Within r²SCAN, Ni<sub>2</sub>Be<sub>9</sub>Si (R3m, no. 160) (treated as non-magnetic) is found to have a formation energy of -0.20 eV per atom.

RbBaHgBi (F-43m, no. 216) was studied in r²SCAN, where its formation energy equals -0.72 eV per atom.

Within r²SCAN, Na2Ga2O(BO3)2 (P312) is found to have a formation energy of -2.29 eV per atom.

Within r²SCAN, Th<sub>2</sub>InGa<sub>2</sub> (P4/mbm, no. 127) is found to have a formation energy of -0.61 eV per atom.

FeBrF (P2<sub>1</sub>/c, no. 14) was studied in r2SCAN+rVV10, where its formation energy equals -1.50 eV per atom.

Within r2SCAN+rVV10, SnGeTe<sub>2</sub> (R3m, no. 160) is found to have a formation energy of -0.15 eV per atom.

Within r2SCAN+rVV10, Ag<sub>2</sub>BaS<sub>2</sub> (I4/mmm, no. 139) is found to have a formation energy of -1.05 eV per atom.

RbGaH2 (Pnma) was studied in GGA-PBE, where its formation energy equals -0.22 eV per atom.

RbLaRu<sub>2</sub>O<sub>6</sub> (R32, no. 155) was studied in r²SCAN, where its formation energy equals -1.85 eV per atom.

Within r²SCAN, Pt4Zn5Ga3 (P-43m) is found to have a formation energy of -0.50 eV per atom.

Within r2SCAN+rVV10, NaGaS<sub>2</sub> (I222, no. 23) is found to have a formation energy of -1.03 eV per atom.

Within r2SCAN+rVV10, Rb2LiWCl6 (Fm-3m) is found to have a formation energy of -1.78 eV per atom.

Within r2SCANh, Ra<sub>2</sub>ZrTiO<sub>6</sub> (Pmm2, no. 25) is found to have a formation energy of -3.42 eV per atom.

Within r²SCAN, KV3Sb5 (P6/mmm) is found to have a formation energy of -0.31 eV per atom.

Within GGA-PBE, NaCa<sub>3</sub>VN<sub>4</sub> (P-1, no. 2) is found to have a formation energy of -0.97 eV per atom.

Within GGA-PBE, HfTaAl3C4 (P-6m2) is found to have a formation energy of -0.36 eV per atom.

NdFe4Sb12 skutterudite was studied in r²SCAN, where its formation energy equals -0.11 eV per atom.

Within r2SCAN+U, Li<sub>2</sub>TiVO<sub>4</sub> (P2/m, no. 10) is found to have a formation energy of -2.69 eV per atom.

Within r2SCANh, Sr<sub>3</sub>SnTeS<sub>7</sub> (P6<sub>3</sub>, no. 173) is found to have a formation energy of -1.37 eV per atom.

Na<sub>3</sub>BiZnS<sub>4</sub> (R3m, no. 160) was studied in r2SCAN+rVV10, where its formation energy equals -0.97 eV per atom.

Within HSE, BiB<sub>2</sub>O<sub>3</sub>F<sub>3</sub> (P1, no. 1) is found to have a formation energy of -2.42 eV per atom.

RaAuH<sub>3</sub> (P4/mbm, no. 127) was studied in r²SCAN, where its formation energy equals -0.34 eV per atom.

In the lab, NdBi (Fm-3m) shows a formation enthalpy of -53.2 kcal/mol (NaCl type). NaCl-type NdBi was studied in r2SCAN+rVV10, where its formation energy equals -1.22 eV per atom.

When TiSb (P63/mmc) is measured, the formation enthalpy is -140.6 kJ/mol, or -0.7286 eV/atom (combustion calorimetry). Within GGA-PBE, NiAs-type TiSb is found to have a formation energy of -0.47 eV per atom.